First-principles data

HISS + transition-state theory with r2SCAN prefactors gives H at an interstitial site in low-density amorphous InGaZnO4, ρ = 4.75 g cm⁻³ (168-atom supercell, sample 2) (remark: a learned potential made the glass; the activation energy is too high, to judge by measurements) an activation energy of the defect's diffusivity (charge +1, 100 to 400 °C) of 1.69 eV and a log10 of the diffusivity's Arrhenius prefactor in cm²/s (charge +1, 100 to 400 °C) of -1.5.

DD-PBE0 + transition-state theory with r2SCAN prefactors gives H_i in a-Ga2O3 (180-atom supercell, sample 2) (remark: a learned potential made the glass; the activation energy is too high, to judge by measurements) an activation energy of the defect's diffusivity (charge +1, 100 to 400 °C) of 1.24 eV and a log10 of the diffusivity's Arrhenius prefactor in cm²/s (charge +1, 100 to 400 °C) of -1.2.

HSE06 + transition-state theory with r2SCAN prefactors predicts that interstitial hydrogen in amorphous indium gallium zinc oxide (In:Ga:Zn = 3:1:1) (168-atom supercell, sample 7) (remark: a learned potential made the glass; the activation energy is too high, to judge by measurements) has an activation energy of the defect's diffusivity (charge +1, 100 to 400 °C) of 1.22 eV and a log10 of the diffusivity's Arrhenius prefactor in cm²/s (charge +1, 100 to 400 °C) of -1.3.

DD-PBE0 + transition-state theory with r2SCAN prefactors predicts that interstitial H in amorphous In-Ga-Zn oxide (In:Ga:Zn = 2:1:1) (171-atom sample no. 1) (remark: a learned potential made the glass; the activation energy is too high, to judge by measurements) has an activation energy of the defect's diffusivity (charge +1, 100 to 400 °C) of 1.11 eV and a log10 of the diffusivity's Arrhenius prefactor in cm²/s (charge +1, 100 to 400 °C) of -1.1.

HSE06 + transition-state theory with r2SCAN prefactors predicts that interstitial H in amorphous In-Ga-Zn oxide (In:Ga:Zn = 1:3:6) (154-atom sample no. 5) (remark: a learned potential made the glass; the activation energy is too high, to judge by measurements) has an activation energy of the defect's diffusivity (charge +1, 100 to 400 °C) of 1.12 eV and a log10 of the diffusivity's Arrhenius prefactor in cm²/s (charge +1, 100 to 400 °C) of -2.2.

DD-PBE0 + transition-state theory with r2SCAN prefactors predicts that H_i defect in amorphous In-Ga oxide, cation ratio In:Ga = 1:2 (180-atom supercell, sample 3) (remark: a learned potential made the glass; the activation energy is too high, to judge by measurements) has an activation energy of the defect's diffusivity (charge +1, 100 to 400 °C) of 1.18 eV and a log10 of the diffusivity's Arrhenius prefactor in cm²/s (charge +1, 100 to 400 °C) of -1.1.

DD-PBE0 + transition-state theory with r2SCAN prefactors gives vacant O site in amorphous In–Ga oxide (In:Ga = 1:5) (180-atom supercell, sample 8) (remark: a learned potential made the glass; not checked against measurements) an activation energy of the defect's diffusivity (charge +2, 100 to 400 °C) of 1.51 eV and a log10 of the diffusivity's Arrhenius prefactor in cm²/s (charge +2, 100 to 400 °C) of -1.2.

HSE06 + transition-state theory with r2SCAN prefactors predicts that an O vacancy in amorphous In-Ga-Zn oxide (In:Ga:Zn = 1:1:2) (162-atom sample no. 1) (remark: a learned potential made the glass; not checked against measurements; corrected for the glass's own relaxation) has an activation energy of the defect's diffusivity (charge +2, 100 to 400 °C) of 1.16 eV and a log10 of the diffusivity's Arrhenius prefactor in cm²/s (charge +2, 100 to 400 °C) of -2.6.